Simulation summary

Within r2SCAN meta-GGA, cubic Y3SiC [No. 221] is found to have a density of states within about 0.2 eV of the Fermi level of 0.419 states/eV per atom.
tetragonal YGaAl2N4 [No. 111] was studied in GW (G0W0 from PBEsol), where its theoretical smallest direct gap equals 3.718 eV.
Within DFT (PBEsol), cubic Mg2NiPd [No. 225] is found to have an energy of formation of -0.39 eV/atom.
Within HSE06 hybrid DFT, VTaCB [P-6m2] is found to have a density of states within about 0.2 eV of the Fermi level of 0.257 states/eV per atom and a mean Fermi velocity of 5.556 10⁵ m/s.
Within PET-MAD-S 1.6+D3(BJ) (machine-learned potential), HfPb2GeO8 [Immm] is found to have a bulk modulus of 183 GPa.
Within PET-OMat-S (machine-learned potential), TiMoCAs [P-6m2] (remark: without LO-TO splitting) is found to have a top optical phonon of 615 cm-1.
monoclinic CaLuLiS3 [No. 12] was studied in DFT (PBEsol), where its static permittivity equals 16.1.
Within DFT-LDA, RbLi2ScP2 [P-3m1] is found to have a volume of 19.5 Å³/atom.
Within r2SCAN meta-GGA, rhombohedral Ga5Al2As4Sb3 [No. 160] (-0.5% equibiaxial strain in (10-10)) is found to have a volume of 25.3 Å³/atom.
Within r2SCAN meta-GGA, YScAu4 [C2/m] is found to have a lowest optical phonon at the zone centre (negative if imaginary) of 64.75 cm⁻¹.
tetragonal Mg2ZrCu [No. 123] was studied in DFT-LDA, where its energy of formation equals 0.00 eV/atom.
Within DD-PBE0, Y3TaO7 [Cmcm] is found to have a theoretical smallest direct gap of 5.902 eV.